* CdTe in #216, (111) biaxial tension, equal in-plane strains, zero out-of-plane normal stress: DFT-PBEsol (remark: not checked against measurements; in r2SCAN an instability sets in before the peak) theoretical biaxial strength at the first true-stress peak 6.87 GPa, nominal equibiaxial strain at the stress maximum 20 %